Simulation summary

Within DFT-r2SCAN, Hf at the (10-12)[1-210] symmetric tilt grain boundary in hcp Ru (substituting on the most compressed Ru site, one solute atom per 0.69 nm²) (remark: this method missed its lab check) is found to have a solute segregation energy, referenced to a substitutional site in bulk Ru (negative values favour segregation) of 0.19 eV.